## wolframite-type ReMnO4
r2SCAN+U results
largest spin moment within a sphere: 4.09 μB

## K3Ce2ZrS6 in C2/m
r2SCAN+rVV10 results
largest spin moment within a sphere: 1.01 μB

## Na2NpVO6 in C2/m
r2SCAN+U results
largest spin moment within a sphere: 0.99 μB

## monoclinic Ti2ScSe4 in C2/m, no. 12
DFT (r2SCAN) results
largest spin moment within a sphere: 0.99 μB

## TlPbMnCl5 in C2/c
r2SCAN+U+rVV10 results
largest spin moment within a sphere: 4.34 μB

## quaternary Heusler AlCoFeV
DFT (r2SCAN) results
largest spin moment within a sphere: 1.51 μB

## trigonal Ag2NaCs3F9 in P-3m1, no. 164
DFT (r2SCAN) results
largest spin moment within a sphere: 0.61 μB

## monoclinic Ir3Sr2O8 in C2/m, no. 12
DFT (r2SCAN) results
largest spin moment within a sphere: 0.40 μB

## Heusler GaVFe2
DFT (r2SCAN) results
largest spin moment within a sphere: 2.19 μB

## tetragonal OsRb2Cl4F2 in I4/mmm, no. 139
r2SCAN+rVV10 results
largest spin moment within a sphere: 0.95 μB

## Ta2Co3Zn2 in R-3m
DFT (r2SCAN) results
largest spin moment within a sphere: 1.38 μB

## orthorhombic Pd6Mn2V in Fmmm, no. 69
DFT (r2SCAN) results
largest spin moment within a sphere: 3.99 μB

## orthorhombic TiMg14CaO16 in Pmmm, no. 47
r2SCAN+U results
largest spin moment within a sphere: 1.27 μB

## Cr3Si-type PtV3
DFT (r2SCAN) results
largest spin moment within a sphere: 0.71 μB

## monoclinic W2EuKO8 in C2/c, no. 15
DFT (r2SCAN) results
largest spin moment within a sphere: 5.92 μB

## tetragonal Pd14CrV in P4/mmm, no. 123
DFT (r2SCAN) results
largest spin moment within a sphere: 3.23 μB

## trigonal CrTlGeCl6 in P312, no. 149
r2SCAN+U+rVV10 results
largest spin moment within a sphere: 2.73 μB

## monoclinic MoCaSbO6 in C2/c, no. 15
r2SCAN+U results
largest spin moment within a sphere: 0.53 μB

## trigonal Y2C in P-3m1, no. 164
r2SCAN+rVV10 results
largest spin moment within a sphere: 0.07 μB

## trigonal Sn2V4CN in P-3m1, no. 164
DFT (r2SCAN) results
largest spin moment within a sphere: 1.23 μB

## orthorhombic Ru3Mn in Imm2, no. 44
DFT (r2SCAN) results
largest spin moment within a sphere: 3.27 μB

## tetragonal Al2HfSc9 in P4/mmm, no. 123
DFT (r2SCAN) results
largest spin moment within a sphere: 0.50 μB

## FeSnWO6 in C2/c
r2SCAN+U results
largest spin moment within a sphere: 3.49 μB

## Mn5Pd6In in P2/m
DFT (r2SCAN) results
largest spin moment within a sphere: 4.18 μB